Relaxed structures from a DFT study of interstitial Al inside the layer in free-standing monolayer 2H-WS2

They can include metastable forms and reference structures, such as a clean host or a free molecule. Learned potentials proposed many of the starting structures, and made any amorphous part.

A slab (AlS72W36, charge +2, net moment 1 μB), relaxed in r2SCAN+rVV10:
109
Lattice="19.0199 0 0 -9.5099 16.4717 0 0 0 19" pbc="T T F"
S 4.448 15.413 7.826
S 9.534 1.85 7.933
S 12.681 1.829 7.94
S 0.018 1.909 7.949
S 3.304 1.89 7.928
S 6.418 1.861 7.934
S 1.64 4.62 7.932
S 4.819 4.621 7.937
S 7.971 4.608 7.933
S 11.12 4.592 7.938
S 14.286 4.561 7.945
S -1.559 4.757 7.858
S 3.197 7.334 7.931
S 6.375 7.344 7.932
S 9.533 7.346 7.938
S 12.688 7.332 7.935
S -3.178 7.36 7.935
S 0.024 7.368 7.931
S 1.561 10.047 7.926
S 4.74 10.04 7.934
S -4.752 10.073 7.936
S -1.592 10.065 7.929
S 7.943 10.091 7.938
S 11.089 10.095 7.939
S 3.066 12.726 7.921
S 6.229 12.743 7.931
S -6.267 12.786 7.929
S -3.146 12.799 7.933
S -0.034 12.785 7.927
S 7.595 15.43 7.881
S -7.666 15.486 7.884
S -1.559 15.55 7.923
S 1.485 15.528 7.925
S -4.606 15.555 7.913
S 15.935 1.754 8
S 9.505 12.913 7.972
W 3.431 0.046 9.505
W 6.429 0.013 9.503
W 9.486 0.007 9.502
Al 0.96 0.235 9.509
W 17.613 0.602 9.501
W 14.277 2.723 9.5
W 1.724 2.816 9.503
W 4.852 2.795 9.503
W 7.977 2.78 9.502
W 11.113 2.756 9.501
W -1.517 3.103 9.501
W -3.155 5.539 9.501
W 3.217 5.524 9.502
W 6.394 5.526 9.502
W 9.542 5.516 9.502
W 12.703 5.501 9.501
W 0.036 5.561 9.502
W 1.604 8.247 9.502
W 4.776 8.231 9.502
W -4.758 8.254 9.502
W -1.58 8.256 9.502
W 7.946 8.263 9.502
W 11.111 8.259 9.503
W 3.128 10.932 9.501
W -6.329 10.986 9.504
W -3.162 10.978 9.503
W -0.017 10.966 9.502
W 6.32 10.952 9.502
W 9.511 11.028 9.503
W 4.602 13.641 9.501
W -7.793 13.698 9.505
W -4.697 13.73 9.505
W -1.58 13.722 9.503
W 1.521 13.69 9.501
W 7.76 13.678 9.501
W 5.847 16.176 9.5
W 3.038 16.434 9.5
S 15.934 1.754 11.001
S 9.503 12.912 11.034
S 9.536 1.85 11.07
S 12.682 1.828 11.06
S 0.016 1.91 11.056
S 3.304 1.892 11.08
S 6.419 1.861 11.072
S 1.639 4.621 11.073
S 4.819 4.622 11.068
S 7.971 4.608 11.072
S 11.121 4.592 11.064
S 14.286 4.56 11.056
S -1.559 4.757 11.144
S 3.197 7.335 11.073
S 6.375 7.344 11.072
S 9.533 7.345 11.067
S 12.688 7.331 11.069
S -3.178 7.358 11.069
S 0.024 7.368 11.072
S 1.561 10.047 11.078
S 4.74 10.041 11.069
S -4.751 10.072 11.071
S -1.591 10.065 11.076
S 7.942 10.091 11.067
S 11.088 10.094 11.067
S 3.067 12.727 11.081
S 6.228 12.744 11.071
S -6.267 12.785 11.08
S -3.145 12.799 11.075
S -0.032 12.785 11.078
S 7.594 15.43 11.12
S -7.664 15.485 11.129
S 1.486 15.528 11.077
S -4.604 15.556 11.096
S -1.557 15.55 11.082
S 4.448 15.413 11.174

A slab (AlS72W36, net moment 1 μB), relaxed in r2SCAN+rVV10:
109
Lattice="19.0199 0 0 -9.5099 16.4717 0 0 0 19" pbc="T T F"
S 0.032 2.136 7.704
S -7.643 15.43 7.705
S 7.645 15.394 7.73
S 6.35 1.839 7.933
S 9.509 1.833 7.932
S 12.667 1.834 7.924
S 15.833 1.842 7.925
S -1.602 4.609 7.923
S 1.612 4.618 7.928
S 4.768 4.579 7.933
S 7.928 4.576 7.934
S 11.09 4.576 7.927
S 14.255 4.58 7.918
S -3.171 7.333 7.913
S 0.004 7.331 7.919
S 3.176 7.331 7.927
S 6.342 7.317 7.932
S 9.509 7.315 7.927
S 12.677 7.318 7.92
S -4.744 10.058 7.913
S -1.58 10.068 7.918
S 1.585 10.067 7.923
S 4.746 10.055 7.925
S 7.923 10.051 7.924
S 11.095 10.053 7.918
S -6.319 12.779 7.923
S -3.158 12.808 7.919
S 0.001 12.809 7.923
S 3.159 12.804 7.923
S 6.314 12.766 7.928
S 9.512 12.79 7.925
S -4.704 15.558 7.928
S -1.572 15.555 7.927
S 1.572 15.553 7.925
S 4.703 15.556 7.928
S 3.193 1.842 7.953
W 9.495 16.463 8.383
W 6.365 0.003 9.493
W 9.511 0 9.494
W 12.655 0.002 9.489
W 15.807 0.007 9.483
W 7.931 2.748 9.498
W 11.092 2.749 9.492
W -1.598 2.771 9.481
W 1.598 2.792 9.495
W 4.77 2.753 9.502
W 14.255 2.751 9.482
W -3.182 5.51 9.477
W 0.004 5.509 9.485
W 3.186 5.51 9.493
W 6.346 5.493 9.498
W 9.512 5.491 9.494
W 12.676 5.492 9.486
W -4.754 8.236 9.48
W -1.584 8.242 9.481
W 1.585 8.242 9.488
W 4.757 8.236 9.494
W 7.927 8.23 9.492
W 11.095 8.231 9.486
W -6.328 10.96 9.477
W -3.164 10.978 9.481
W 0.001 10.981 9.486
W 3.165 10.977 9.49
W 6.33 10.957 9.489
W 9.51 10.969 9.482
W -7.909 13.701 9.481
W -4.736 13.719 9.485
W -1.579 13.722 9.488
W 1.58 13.722 9.49
W 4.738 13.716 9.488
W 7.91 13.685 9.483
W -6.292 16.458 9.495
Al 0.029 0.016 10.839
S 3.173 1.831 11.043
S 15.848 1.838 11.031
S -1.608 4.608 11.034
S 14.262 4.58 11.046
S -3.171 7.33 11.045
S 12.683 7.321 11.047
S -4.747 10.059 11.045
S -1.584 10.066 11.047
S 11.099 10.06 11.046
S -6.323 12.774 11.034
S -3.162 12.803 11.05
S 6.321 12.777 11.044
S 9.516 12.804 11.031
S 4.717 15.557 11.044
S 6.351 1.832 11.064
S 9.514 1.831 11.059
S 12.677 1.835 11.053
S 1.605 4.619 11.051
S 4.763 4.582 11.064
S 7.931 4.578 11.061
S 11.097 4.579 11.055
S -0.003 7.331 11.05
S 3.171 7.333 11.057
S 6.343 7.322 11.059
S 9.515 7.32 11.055
S 1.581 10.067 11.053
S 4.748 10.06 11.057
S 7.929 10.059 11.053
S 0 12.806 11.053
S 3.162 12.806 11.055
S -4.706 15.551 11.051
S -1.573 15.55 11.057
S 1.577 15.552 11.057
S -0.002 2.155 11.296
S -7.644 15.391 11.296
S 7.669 15.408 11.262

A slab (AlS72W36, net moment 3 μB), relaxed in r2SCAN+rVV10:
109
Lattice="19.0199 0 0 -9.5099 16.4717 0 0 0 19" pbc="T T F"
S 0.001 2.2 7.732
S -7.604 15.372 7.733
S 7.607 15.372 7.732
S 3.192 1.842 7.948
S 15.83 1.842 7.948
S -1.613 4.644 7.947
S 1.616 4.644 7.947
S -6.294 12.751 7.947
S 6.297 12.752 7.947
S 9.511 12.787 7.948
S -4.68 15.548 7.947
S 4.682 15.548 7.947
S 6.357 1.836 7.955
S 9.511 1.833 7.964
S 12.665 1.836 7.955
S 4.769 4.586 7.955
S 7.931 4.578 7.964
S 11.092 4.578 7.964
S 14.253 4.586 7.955
S -3.173 7.34 7.958
S 0.001 7.345 7.954
S 3.176 7.34 7.958
S 6.343 7.319 7.964
S 9.511 7.315 7.964
S 12.679 7.319 7.964
S 7.924 10.049 7.955
S 11.099 10.049 7.955
S -4.74 10.052 7.958
S -1.579 10.068 7.961
S 1.582 10.068 7.961
S 4.742 10.053 7.958
S -3.147 12.799 7.954
S 0.001 12.806 7.961
S 3.15 12.799 7.954
S -1.565 15.551 7.958
S 1.568 15.551 7.958
W 0.002 0.001 8.206
W 6.371 0.002 9.517
W 9.511 0.001 9.527
W 12.652 0.002 9.517
W 7.93 2.748 9.526
W 11.092 2.748 9.526
W -1.595 2.795 9.488
W 1.597 2.795 9.487
W 4.766 2.751 9.511
W 14.257 2.751 9.511
W -3.185 5.515 9.518
W 0.001 5.521 9.511
W 3.188 5.515 9.518
W 6.346 5.492 9.526
W 9.511 5.49 9.529
W 12.676 5.492 9.526
W -4.754 8.235 9.527
W -1.584 8.245 9.526
W 1.586 8.245 9.526
W 4.757 8.235 9.527
W 7.927 8.231 9.526
W 11.095 8.231 9.526
W -6.326 10.954 9.518
W -3.161 10.977 9.526
W 0.001 10.981 9.528
W 3.163 10.977 9.525
W 6.329 10.955 9.518
W 9.511 10.97 9.511
W -7.886 13.692 9.488
W -4.728 13.711 9.511
W -1.576 13.722 9.525
W 1.579 13.722 9.525
W 4.73 13.711 9.511
W 7.888 13.692 9.488
W -6.29 16.456 9.488
W 6.293 16.456 9.488
Al 0.001 0 10.693
S 3.163 1.825 11.041
S 15.859 1.825 11.041
S 9.511 12.821 11.041
S 6.341 1.834 11.084
S 9.511 1.832 11.091
S 12.681 1.834 11.084
S -1.603 4.608 11.063
S 1.605 4.608 11.063
S 4.76 4.574 11.084
S 7.927 4.576 11.092
S 11.095 4.576 11.092
S 14.262 4.574 11.084
S -3.171 7.33 11.09
S 0.001 7.33 11.089
S 3.173 7.33 11.09
S 6.343 7.319 11.091
S 9.511 7.319 11.092
S 12.679 7.32 11.091
S -4.747 10.06 11.09
S -1.581 10.067 11.093
S 1.584 10.067 11.093
S 4.749 10.06 11.09
S 7.93 10.063 11.084
S 11.093 10.063 11.084
S -6.319 12.778 11.063
S -3.16 12.806 11.089
S 0.001 12.809 11.093
S 3.163 12.806 11.089
S 6.322 12.779 11.063
S -4.716 15.556 11.063
S -1.575 15.554 11.09
S 1.577 15.554 11.09
S 4.718 15.556 11.062
S 0.001 2.123 11.267
S -7.67 15.41 11.268
S 7.672 15.41 11.268

A slab (AlS72W36, net moment 1 μB), relaxed in r2SCAN+rVV10:
109
Lattice="19.0199 0 0 -9.5099 16.4717 0 0 0 19" pbc="T T F"
S 4.468 15.413 7.838
S -7.643 15.466 7.841
S 9.532 1.846 7.933
S 12.687 1.828 7.942
S 3.275 1.87 7.933
S 6.404 1.855 7.934
S 0.01 1.959 7.946
S 1.624 4.621 7.938
S 4.802 4.611 7.937
S 7.96 4.602 7.934
S 11.116 4.589 7.939
S 14.284 4.568 7.945
S -1.568 4.796 7.854
S 3.191 7.336 7.931
S 6.367 7.341 7.935
S 9.528 7.341 7.936
S 12.686 7.332 7.935
S -3.18 7.377 7.932
S 0.024 7.387 7.926
S 4.741 10.047 7.931
S -4.746 10.074 7.93
S -1.588 10.075 7.927
S 1.566 10.056 7.925
S 7.934 10.087 7.94
S 11.097 10.086 7.939
S 3.074 12.733 7.92
S -6.271 12.781 7.929
S -3.143 12.8 7.929
S -0.028 12.789 7.924
S 6.255 12.765 7.941
S -4.613 15.547 7.914
S -1.559 15.549 7.923
S 1.496 15.528 7.926
S 7.638 15.455 7.905
S 15.931 1.77 7.997
S 9.515 12.869 7.959
Al 0.895 0.047 9.502
W 3.411 0.023 9.501
W 6.422 0.008 9.5
W 9.49 0.004 9.5
W 17.642 0.676 9.501
W 14.281 2.731 9.5
W 1.699 2.801 9.501
W 4.83 2.781 9.5
W 7.969 2.773 9.5
W 11.112 2.753 9.5
W -1.526 3.149 9.5
W 3.206 5.524 9.5
W 6.38 5.518 9.5
W 9.535 5.512 9.5
W 12.701 5.502 9.5
W -3.165 5.564 9.5
W 0.024 5.59 9.5
W 4.769 8.236 9.5
W -4.758 8.263 9.5
W -1.578 8.269 9.5
W 1.602 8.256 9.5
W 7.944 8.257 9.5
W 11.107 8.252 9.5
W 3.134 10.939 9.5
W -6.315 10.978 9.5
W -3.16 10.981 9.5
W -0.013 10.973 9.5
W 6.311 10.959 9.5
W 9.515 11.015 9.5
W 4.602 13.649 9.5
W -7.82 13.674 9.501
W -4.693 13.723 9.5
W -1.577 13.72 9.5
W 1.527 13.69 9.5
W 7.834 13.677 9.5
W 5.891 16.187 9.5
W 3.049 16.432 9.5
S 15.931 1.77 11.003
S 9.515 12.869 11.042
S 9.532 1.846 11.066
S 12.686 1.828 11.057
S 3.275 1.87 11.068
S 6.405 1.855 11.066
S 0.01 1.959 11.055
S 1.624 4.622 11.063
S 4.802 4.611 11.063
S 7.96 4.602 11.066
S 11.116 4.589 11.06
S 14.284 4.568 11.055
S -1.568 4.797 11.146
S 3.191 7.336 11.069
S 6.367 7.341 11.065
S 9.528 7.341 11.064
S 12.687 7.332 11.064
S -3.18 7.377 11.068
S 0.024 7.387 11.073
S 4.741 10.047 11.069
S -4.745 10.074 11.07
S -1.588 10.075 11.073
S 1.566 10.056 11.074
S 7.933 10.087 11.061
S 11.097 10.085 11.061
S 3.074 12.733 11.08
S -6.271 12.781 11.072
S -3.143 12.8 11.071
S -0.028 12.789 11.075
S 6.255 12.765 11.059
S -4.612 15.547 11.087
S -1.558 15.549 11.076
S 1.496 15.528 11.074
S 7.637 15.455 11.096
S 4.467 15.413 11.162
S -7.643 15.466 11.162

A slab (AlS72W36, charge +1, net moment 2 μB), relaxed in r2SCAN+rVV10:
109
Lattice="19.0199 0 0 -9.5099 16.4717 0 0 0 19" pbc="T T F"
S 4.478 15.415 7.831
S 9.534 1.845 7.932
S 12.686 1.827 7.941
S 3.288 1.882 7.932
S 6.408 1.856 7.935
S 1.634 4.633 7.933
S 4.809 4.616 7.937
S 7.964 4.6 7.933
S 11.118 4.587 7.939
S 14.284 4.568 7.944
S -1.566 4.785 7.854
S 3.194 7.338 7.931
S 6.37 7.337 7.933
S 9.53 7.336 7.936
S 12.687 7.33 7.935
S -3.18 7.374 7.932
S 0.024 7.382 7.93
S 4.74 10.04 7.931
S -4.749 10.075 7.93
S -1.59 10.074 7.927
S 1.565 10.056 7.925
S 7.934 10.075 7.938
S 11.096 10.081 7.937
S 3.079 12.734 7.922
S 6.245 12.744 7.927
S -6.283 12.786 7.929
S -3.15 12.803 7.93
S -0.029 12.79 7.925
S 7.666 15.443 7.91
S -7.704 15.484 7.886
S 1.498 15.53 7.926
S -4.622 15.55 7.911
S -1.561 15.551 7.923
S 15.928 1.768 7.997
S 0.015 1.953 7.951
S 9.503 12.857 7.966
W 3.414 0.032 9.504
W 6.419 0.008 9.5
W 9.49 0.004 9.5
Al 0.946 0.218 9.52
W 17.63 0.661 9.501
W 14.275 2.732 9.5
W 1.714 2.831 9.504
W 4.84 2.789 9.503
W 7.972 2.773 9.501
W 11.113 2.751 9.5
W -1.534 3.141 9.502
W 3.212 5.529 9.502
W 6.386 5.518 9.501
W 9.538 5.509 9.501
W 12.701 5.5 9.5
W -3.163 5.559 9.501
W 0.031 5.58 9.502
W 4.772 8.232 9.501
W 7.945 8.25 9.501
W 11.108 8.249 9.5
W -4.759 8.261 9.5
W -1.58 8.267 9.5
W 1.603 8.256 9.501
W 3.134 10.937 9.5
W 6.313 10.949 9.501
W -6.322 10.978 9.501
W -3.164 10.982 9.5
W -0.014 10.974 9.5
W 9.513 11 9.501
W 4.62 13.643 9.5
W 7.798 13.64 9.501
W -7.829 13.679 9.505
W -4.705 13.728 9.501
W -1.58 13.723 9.499
W 1.529 13.693 9.5
W 5.884 16.18 9.5
W 3.056 16.433 9.5
S 15.928 1.766 11.003
S 9.5 12.855 11.04
S 9.534 1.844 11.068
S 12.686 1.826 11.059
S 3.29 1.883 11.077
S 6.41 1.855 11.068
S 0.01 1.957 11.058
S 1.634 4.635 11.074
S 4.81 4.617 11.067
S 7.965 4.6 11.069
S 11.119 4.587 11.062
S 14.284 4.568 11.057
S -1.567 4.786 11.149
S 3.194 7.339 11.072
S 6.37 7.338 11.069
S 9.53 7.336 11.066
S 12.688 7.33 11.066
S -3.18 7.374 11.069
S 0.024 7.383 11.072
S 4.739 10.041 11.07
S -4.748 10.074 11.07
S -1.59 10.075 11.072
S 1.564 10.057 11.075
S 7.934 10.074 11.064
S 11.097 10.08 11.065
S 3.078 12.734 11.077
S 6.244 12.745 11.075
S -6.28 12.783 11.075
S -3.148 12.803 11.069
S -0.028 12.791 11.074
S 7.666 15.443 11.092
S -7.693 15.477 11.135
S -4.618 15.549 11.092
S -1.56 15.55 11.077
S 1.499 15.53 11.074
S 4.478 15.415 11.169

A slab (AlS72W36, charge +1), relaxed in r2SCAN+rVV10:
109
Lattice="19.0199 0 0 -9.5099 16.4717 0 0 0 19" pbc="T T F"
S 4.427 15.403 7.833
S -7.618 15.5 7.84
S 9.538 1.85 7.933
S 12.683 1.824 7.942
S 3.308 1.884 7.927
S 6.423 1.863 7.933
S 1.639 4.603 7.935
S 4.82 4.621 7.935
S 7.973 4.612 7.933
S 11.123 4.594 7.939
S 14.29 4.555 7.945
S -1.552 4.746 7.862
S 3.197 7.329 7.931
S 12.688 7.334 7.935
S -3.176 7.353 7.936
S 0.025 7.36 7.929
S 6.378 7.352 7.935
S 9.534 7.354 7.936
S 1.559 10.04 7.926
S 4.74 10.046 7.931
S -4.752 10.073 7.932
S -1.593 10.058 7.928
S 7.938 10.108 7.938
S 11.087 10.108 7.942
S 3.058 12.718 7.917
S -6.273 12.801 7.933
S -3.145 12.795 7.929
S -0.037 12.777 7.924
S 7.553 15.447 7.856
S -1.556 15.547 7.921
S 1.479 15.52 7.925
S -4.595 15.554 7.91
S 15.943 1.753 8.004
S 0.03 1.876 7.951
S 6.247 12.77 7.955
S 9.525 12.925 7.961
W 3.443 0.045 9.5
W 6.435 0.013 9.5
W 9.485 0.004 9.5
Al 0.948 0.138 9.5
W 17.61 0.578 9.5
W 14.285 2.716 9.5
W 1.722 2.786 9.5
W 4.854 2.794 9.5
W 7.982 2.782 9.5
W 11.115 2.756 9.5
W -1.493 3.081 9.5
W -3.152 5.53 9.5
W 3.218 5.517 9.5
W 6.395 5.529 9.5
W 9.544 5.523 9.5
W 12.708 5.501 9.5
W 0.037 5.557 9.5
W -1.577 8.248 9.5
W 1.602 8.239 9.5
W 4.773 8.237 9.5
W -4.757 8.255 9.5
W 7.952 8.275 9.5
W 11.11 8.265 9.5
W 3.126 10.929 9.5
W -6.323 10.994 9.5
W -3.163 10.974 9.5
W -0.02 10.959 9.5
W 6.312 10.959 9.5
W 9.507 11.052 9.5
W 4.575 13.639 9.5
W -7.814 13.719 9.5
W -4.689 13.732 9.5
W -1.58 13.717 9.5
W 1.515 13.68 9.5
W 7.814 13.746 9.5
W 5.845 16.167 9.5
W 3.027 16.429 9.5
S 15.943 1.753 10.996
S 0.03 1.876 11.049
S 6.247 12.77 11.045
S 9.525 12.925 11.039
S 9.538 1.85 11.068
S 12.683 1.824 11.058
S 3.308 1.884 11.074
S 6.423 1.863 11.068
S 1.639 4.603 11.066
S 4.82 4.621 11.065
S 7.973 4.612 11.068
S 11.123 4.594 11.061
S 14.29 4.555 11.055
S -1.553 4.746 11.138
S 3.197 7.329 11.069
S 12.688 7.334 11.065
S -3.176 7.353 11.065
S 0.025 7.36 11.072
S 6.378 7.352 11.066
S 9.534 7.354 11.064
S 1.559 10.04 11.074
S 4.74 10.046 11.07
S -4.752 10.073 11.068
S -1.593 10.058 11.072
S 7.938 10.108 11.063
S 11.087 10.108 11.058
S 3.058 12.718 11.084
S -6.273 12.801 11.067
S -3.145 12.795 11.071
S -0.037 12.777 11.076
S 7.553 15.447 11.143
S -1.556 15.547 11.079
S 1.479 15.52 11.075
S -4.595 15.554 11.09
S 4.427 15.403 11.167
S -7.618 15.5 11.161

A slab (AlS72W36, net moment 1 μB), relaxed in HSE06:
109
Lattice="18.9535 0 0 -9.4768 16.4142 0 0 0 19" pbc="T T F"
S 0.037 2.118 7.704
S 7.621 15.342 7.728
S -7.624 15.385 7.703
S 6.327 1.832 7.926
S 9.475 1.827 7.923
S 12.623 1.827 7.916
S 15.78 1.834 7.92
S -1.593 4.585 7.918
S 1.606 4.596 7.924
S 4.751 4.563 7.926
S 7.899 4.56 7.925
S 11.051 4.56 7.917
S 14.206 4.564 7.908
S -3.159 7.305 7.903
S 0.004 7.303 7.91
S 3.164 7.304 7.918
S 6.32 7.292 7.923
S 9.475 7.29 7.917
S 12.633 7.293 7.91
S -4.729 10.025 7.903
S -1.575 10.033 7.907
S 1.579 10.032 7.913
S 4.73 10.021 7.917
S 7.894 10.018 7.916
S 11.055 10.02 7.908
S -6.302 12.741 7.917
S 6.294 12.724 7.922
S 9.478 12.748 7.921
S -3.15 12.765 7.909
S 0.001 12.765 7.913
S 3.15 12.761 7.915
S -4.694 15.507 7.924
S -1.569 15.502 7.918
S 1.567 15.5 7.916
S 4.691 15.503 7.922
S 3.18 1.836 7.951
W 9.457 16.403 8.44
W 6.342 0.003 9.481
W 9.478 0 9.48
W 12.611 0.002 9.476
W 15.754 0.007 9.475
W 4.754 2.744 9.492
W 7.903 2.739 9.485
W 11.053 2.74 9.478
W 14.206 2.742 9.47
W -1.59 2.754 9.475
W 1.592 2.779 9.489
W -3.17 5.489 9.463
W 0.003 5.489 9.473
W 3.174 5.491 9.481
W 6.324 5.474 9.485
W 9.479 5.472 9.479
W 12.632 5.474 9.471
W -4.737 8.208 9.464
W -1.579 8.212 9.466
W 1.579 8.213 9.474
W 4.739 8.207 9.48
W 7.899 8.202 9.478
W 11.056 8.203 9.471
W -6.308 10.924 9.463
W -3.154 10.94 9.466
W 0 10.943 9.471
W 3.153 10.94 9.476
W 6.308 10.92 9.476
W 9.477 10.931 9.47
W 7.883 13.639 9.475
W -7.885 13.66 9.474
W -4.721 13.672 9.473
W -1.574 13.675 9.474
W 1.574 13.675 9.476
W 4.721 13.668 9.476
W -6.275 16.403 9.489
Al 0.033 0.019 10.89
S 3.165 1.827 11.031
S 6.33 1.826 11.048
S 9.481 1.825 11.04
S 12.631 1.829 11.035
S 15.79 1.833 11.017
S -1.603 4.59 11.018
S 1.599 4.604 11.036
S 4.747 4.569 11.048
S 7.904 4.563 11.043
S 11.059 4.563 11.036
S 14.212 4.566 11.027
S -3.161 7.304 11.024
S -0.004 7.306 11.032
S 3.159 7.309 11.039
S 6.321 7.298 11.041
S 9.482 7.295 11.036
S 12.639 7.297 11.027
S -4.731 10.025 11.024
S -1.58 10.031 11.027
S 1.574 10.032 11.034
S 4.73 10.025 11.039
S 7.9 10.024 11.036
S 11.061 10.025 11.027
S -6.302 12.73 11.018
S 6.298 12.732 11.029
S -3.151 12.758 11.032
S -0.001 12.761 11.034
S 3.15 12.761 11.037
S 9.482 12.758 11.017
S -4.69 15.497 11.035
S -1.567 15.496 11.038
S 1.57 15.497 11.038
S 4.699 15.502 11.029
S -0.002 2.166 11.297
S -7.601 15.328 11.297
S 7.63 15.348 11.255

A slab (AlS72W36, net moment 3 μB), relaxed in HSE06:
109
Lattice="18.9535 0 0 -9.4768 16.4142 0 0 0 19" pbc="T T F"
S 0 2.194 7.732
S -7.576 15.317 7.732
S 7.576 15.317 7.732
S 3.181 1.836 7.947
S 15.773 1.836 7.947
S -1.608 4.624 7.947
S 1.608 4.624 7.946
S -6.276 12.71 7.947
S 6.277 12.71 7.947
S 9.477 12.742 7.947
S -4.668 15.495 7.946
S 4.669 15.495 7.947
S 6.334 1.829 7.952
S 9.477 1.826 7.961
S 12.62 1.829 7.952
S 4.752 4.57 7.952
S 7.902 4.562 7.961
S 11.052 4.562 7.961
S 14.203 4.57 7.953
S -3.163 7.313 7.956
S 0 7.318 7.952
S 3.163 7.313 7.956
S 6.32 7.294 7.961
S 9.477 7.29 7.961
S 12.634 7.294 7.961
S -4.725 10.018 7.956
S -1.575 10.033 7.959
S 1.575 10.033 7.959
S 4.725 10.018 7.956
S 7.895 10.014 7.952
S 11.059 10.014 7.952
S -3.139 12.755 7.952
S 0 12.762 7.959
S 3.139 12.755 7.952
S -1.562 15.497 7.956
S 1.562 15.497 7.956
W 0 0 8.243
W 6.347 0.002 9.511
W 9.477 0 9.52
W 12.608 0.002 9.511
W 4.749 2.742 9.504
W 7.902 2.739 9.519
W 11.053 2.739 9.519
W 14.205 2.741 9.505
W -1.59 2.782 9.483
W 1.591 2.782 9.483
W 0 5.5 9.506
W 3.175 5.495 9.511
W 6.323 5.473 9.519
W 9.477 5.471 9.522
W 12.631 5.473 9.519
W 15.779 5.495 9.511
W -4.738 8.207 9.52
W -1.579 8.215 9.519
W 1.579 8.215 9.519
W 4.739 8.207 9.52
W 7.899 8.202 9.519
W 11.056 8.202 9.519
W -3.151 10.939 9.519
W 0 10.943 9.521
W 3.152 10.939 9.519
W 6.306 10.917 9.511
W 9.477 10.931 9.504
W 12.648 10.917 9.511
W -7.862 13.646 9.483
W 7.863 13.646 9.483
W -4.713 13.664 9.506
W -1.572 13.674 9.519
W 1.573 13.674 9.519
W 4.714 13.664 9.506
W -6.272 16.4 9.483
W 6.272 16.4 9.483
Al 0 0 10.748
S 3.153 1.82 11.03
S 15.801 1.82 11.03
S 9.477 12.774 11.03
S 6.319 1.828 11.073
S 9.477 1.826 11.079
S 12.635 1.828 11.073
S -1.598 4.591 11.052
S 1.598 4.591 11.052
S 4.743 4.558 11.073
S 7.899 4.56 11.08
S 11.055 4.56 11.08
S 14.211 4.558 11.073
S -3.161 7.304 11.079
S 0 7.304 11.078
S 3.161 7.304 11.078
S 6.32 7.294 11.079
S 9.477 7.294 11.08
S 12.634 7.294 11.079
S -4.731 10.025 11.079
S -1.577 10.032 11.081
S 1.578 10.032 11.081
S 4.732 10.025 11.079
S 7.901 10.028 11.073
S 11.053 10.028 11.073
S -6.3 12.735 11.052
S 6.3 12.735 11.052
S -3.151 12.762 11.078
S 0 12.764 11.081
S 3.151 12.762 11.078
S -4.702 15.503 11.052
S -1.571 15.499 11.079
S 1.571 15.499 11.079
S 4.702 15.503 11.052
S 0 2.131 11.268
S -7.631 15.348 11.268
S 7.631 15.348 11.268

A slab (AlS72W36, charge +2, net moment 1 μB), relaxed in HSE06:
109
Lattice="18.9535 0 0 -9.4768 16.4142 0 0 0 19" pbc="T T F"
S 3.165 1.815 6.929
S 6.327 1.821 6.917
S 9.49 1.815 6.91
S 12.646 1.816 6.917
S 15.807 1.819 6.931
S -1.573 4.543 6.928
S 1.592 4.546 6.928
S 4.751 4.549 6.916
S 14.229 4.549 6.916
S 7.904 4.551 6.909
S 11.068 4.556 6.909
S -3.148 7.289 6.914
S 0.013 7.28 6.916
S 3.167 7.285 6.913
S 6.329 7.292 6.91
S 9.49 7.287 6.91
S 12.643 7.287 6.911
S -4.728 10.024 6.915
S -1.573 10.022 6.912
S 1.592 10.027 6.912
S 4.754 10.023 6.914
S 7.907 10.025 6.917
S 11.066 10.029 6.916
S -6.318 12.762 6.928
S -3.154 12.767 6.917
S 0.013 12.759 6.912
S 3.173 12.762 6.917
S 6.337 12.766 6.926
S 9.489 12.76 6.933
S -4.733 15.499 6.928
S -1.574 15.496 6.913
S 1.593 15.501 6.913
S 4.759 15.499 6.926
S 0.012 1.808 6.953
S -7.893 15.501 6.954
S 7.912 15.498 6.955
W 3.181 0.003 8.497
W 6.332 0 8.477
W 15.796 0.008 8.497
W 1.604 2.734 8.496
W 4.75 2.73 8.482
W 7.915 2.728 8.47
W 11.065 2.736 8.47
W 14.215 2.731 8.482
W 17.376 2.729 8.498
W -3.152 5.471 8.478
W 0.006 5.461 8.482
W 3.178 5.464 8.477
W 6.331 5.471 8.47
W 9.481 5.461 8.468
W 12.65 5.462 8.47
W -1.563 8.197 8.472
W 1.59 8.205 8.471
W 4.745 8.197 8.471
W 7.913 8.195 8.471
W 11.067 8.205 8.471
W 14.219 8.196 8.471
W -6.304 10.93 8.478
W -3.149 10.942 8.472
W 0.005 10.933 8.469
W 3.176 10.932 8.471
W 6.328 10.939 8.478
W 9.484 10.925 8.483
W -4.734 13.669 8.483
W -1.564 13.67 8.471
W 1.59 13.68 8.471
W 4.748 13.671 8.483
W 7.915 13.656 8.498
W 11.062 13.664 8.499
W -9.468 16.406 8.515
W 0.005 16.406 8.47
W 3.172 16.406 8.477
S 6.339 1.823 10.035
S 9.49 1.816 10.029
S 12.633 1.819 10.035
S -1.578 4.565 10.044
S 1.597 4.568 10.042
S 4.759 4.558 10.035
S 7.907 4.553 10.028
S 11.064 4.558 10.028
S 14.221 4.558 10.037
S -3.15 7.296 10.031
S 0.014 7.291 10.033
S 3.168 7.292 10.032
S 6.33 7.291 10.029
S 9.49 7.283 10.028
S 12.642 7.286 10.029
S -4.722 10.019 10.031
S -1.571 10.023 10.028
S 1.59 10.028 10.028
S 4.749 10.018 10.032
S 7.903 10.013 10.036
S 11.07 10.017 10.037
S -6.301 12.746 10.045
S -3.144 12.761 10.033
S 0.013 12.757 10.028
S 3.163 12.757 10.032
S 6.32 12.75 10.045
S -4.711 15.493 10.043
S -1.567 15.494 10.032
S 1.586 15.499 10.031
S 4.736 15.493 10.044
S 0.013 1.841 10.065
S 3.187 1.828 10.055
S 15.785 1.831 10.055
S 9.489 12.735 10.055
S -7.864 15.486 10.064
S 7.883 15.482 10.064
Al -9.47 16.402 12.091
